DFT results

When the reaction Co* + SiCl4(g) → [1 Si in Co's place, with 2 Cl adsorbed]* + CoCl2(g) at a top Co atom (originally bonded to 5 O) on bare CoO(100) (1.42 nm² cell) is calculated with rev-vdW-DF2//r²SCAN+rVV10 (remark: not checked against measurements; its electronic state is in doubt), the reaction energy of the conversion is -2.00 eV. When an In atom (bonded to 6 O; 2.74 Å from the defect) at interstitial H (charge +1; as a hydroxyl; nearest metals Ga at 2.4 Å, Zn at 2.6 Å, Ga at 2.6 Å, In at 2.7 Å and In at 2.7 Å) in amorphous InGaZnO₄ quenched at 270 K/ps is calculated with DFT (r2SCAN) (remark: not checked against measurements; a learned potential made the glass; without the cell's charged background, about 0.2 eV higher per unit of positive charge; with the core hole its sign may differ), the initial-state In 1s binding-energy shift (relative to its element's mean in the defect-free film) is 0.12 eV and the initial-state In 1s binding-energy shift (relative to the same atom without the defect) is 0.04 eV. We ran RPBE//rev-vdW-DF2 on C₆H₆* on Ru/Si-terminated RuSi(110) (CsCl-type) (A = 1.7 nm²) (remark: not checked against measurements; at best metastable in rev-vdW-DF2; a forced packing, past saturation) and found that its mean adsorption energy per adsorbate (negative if bound) (2.9 per nm²) is 1.90 eV. When the gas-phase silylation Ir(C2H4)2Cp + SiH4 → Ir(C2H4)2(SiH3) + CpH is calculated with r²SCAN-D4//ωB97X-D3(BJ) (remark: not checked against measurements), the reaction enthalpy at 298 K is 104.4 kJ/mol. We ran rev-vdW-DF2 on Rh(CH3C(O)CHC(CH2)O)(C2H4)2 adsorbed on Rh(111) precovered with 23.5 B per nm² (A = 1.57 nm²) (remark: the surface itself rearranges; the layer rearranges into a lower form than its reference; the search may have missed a lower arrangement of the layer) and found that its longest C-O bond length within the adsorbate is 1.51 Å. We ran rev-vdW-DF2 on the reaction CH2CH* → CH2* + CH* on Al-terminated Al3Ta(110) and found that its C-C distance in the transition state (breaking bond) is 2.06 Å, its magnitude of the transition state's imaginary frequency (rigid slab) is 479 cm-1, its net Bader charge on the adsorbate in the transition state is -2.61 e and its zero-point correction to the forward barrier is -0.12 eV. When the reaction Ru(C2H5)(Cp)* → Ru(C2H5)* + (Cp)* on Ru(10-11) is calculated with harmonic transition-state theory on rev-vdW-DF2 (remark: this method missed its lab check on barriers; the barrier may be far too high, as the path may not begin at the reactant's lowest pose), the log10 of the forward rate constant in s⁻¹ (200 °C) is 4.9, the log10 of the forward rate constant in s⁻¹ (300 °C) is 6.2, the log10 of the forward rate constant in s⁻¹ (400 °C) is 7.1 and the log10 of the backward rate constant in s⁻¹ (300 °C, per site at unit coverages) is -0.1. When gaseous Si(CH2)(CH3)2(N(CH3)2) is calculated with ωB97M-V//ωB97X-D3(BJ), the ground-state spin multiplicity is 2. When the gas-phase reaction SeEt2 → SeHEt + C2H4 is calculated with PBE0-D3(BJ) (remark: not checked against measurements), the reaction enthalpy at 298 K is 107.5 kJ/mol and the reaction entropy at 298 K and 1 bar is 166 J/(mol K). When the reaction Cu* + WF6(g) → [1 W in Cu's place, with 4 F adsorbed]* + CuF2(g) at a top Cu atom (originally bonded to 3 O) on CuO (111) surface, no adsorbates (cell area 1.39 nm²) is calculated with RPBE//r²SCAN+rVV10 (remark: not checked against measurements; its electronic state is in doubt; r2SCAN+rVV10 distorts this crystal's cell), the reaction energy of the conversion is 0.97 eV. When an interstitial tungsten atom in Ta₂N (P3̄1m, trigonal) is calculated with optB86b-vdW on r²SCAN geometries (remark: not checked against measurements; a lower, disordered structure isn't counted; it pushes an atom of N off its site), the solution energy (against bulk W) is 8.71 eV. When an In atom (bonded to 6 O; 2.77 Å from the defect) at interstitial H (charge -1; as a hydroxyl; nearest metals In at 2.3 Å, In at 2.4 Å, In at 2.4 Å, In at 2.8 Å and In at 2.9 Å) in amorphous InGaZnO_x (In/Ga/Zn molar ratio 3/1/2) is calculated with DFT (r2SCAN) (remark: such values missed their lab check, which had only other elements; a learned potential made the glass; it may ionize in a larger cell; metals trap two of the electrons, and in HSE06 such forms are almost never as stable as charge +1), the quadrupole coupling C_Q of ¹¹⁵In is -166 MHz and the field-gradient asymmetry η is 0.86.